* ordered NiSi0.25Ge0.75 (Pm, #6), under 1.5 GPa pressure: PBEsol distance from nickel to the furthest atom in its first coordination sphere 2.791 Å, volumetric strain -0.910 %
* orthorhombic nickel monosilicide (Pnma, #62), biaxially strained by +1% in the (001) plane: PBE distance from nickel to the furthest atom in its first coordination sphere 2.715 Å, perpendicular strain ε⊥ along the (001) normal -0.880 %